DFT results

According to r²SCAN, Mg7CaSeSTe6 [Pm, no. 6] has an average distance from Mg to its 4 nearest neighbors of 2.736 Å and an average distance from Ca to its 4 nearest neighbors of 2.976 Å.
According to r²SCAN+rVV10, PdCoGe4 [R-3m, no. 166] (biaxially strained by -3% in the (0001) plane) has a DOS within ~0.2 eV of E_F of 0.292 states/eV per atom and a direction-averaged in-plane stress σ_ip (positive for tension) of -2.259 GPa.
According to LDA, NaKCsP [P-3m1, no. 164] (remark: doubtful: it relaxed to a cell whose proportions differ from the given one's by over 8%; without LO-TO splitting) has a top zone-centre optical mode of 190 cm-1.
At the r²SCAN level, Nb3TiZr4Ge4 [I-42m, no. 121] shows a ρ_calc of 7.333 g/cm3, a mean nearest-neighbour (NN) spacing of 2.754 Å, a unit cell dimension a of 5.427 Å, a c-axis lattice parameter of 15.10 Å, an average distance from Ti to its 8 nearest neighbors of 2.726 Å and an average distance from Nb to its 8 nearest neighbors of 2.736 Å.
According to GFN1-xTB (tight binding), B2AsP [P-4m2, no. 115] (2:2 superlattice) has a calculated band-gap energy of 1.57 eV.
According to PBEsol, Rh2Mn [C2/m, no. 12] (remark: not the ground state) has an aggregate compressional wave velocity V_P of 5.895 km s⁻¹, a shear sound speed (polycrystalline) of 3.414 km s⁻¹ and an elastic Debye temperature θ_D of 478.8 K.
At the HSE06 level, Cs3RbTe2 [P-4m2] (-1.5% biaxial strain in the (001) plane) shows a cell volume per atom of 57.0 Å³/atom.
At the MACE-MPA-0 (machine-learned potential) level, CrMo3 [Immm, no. 71] shows a bulk modulus of 281 GPa.